Calculated properties

compound	space group	method	E<sub>f</sub> [eV atom⁻¹]
Zr<sub>6</sub>TiBi<sub>2</sub>	P-62m	HSE06	-0.32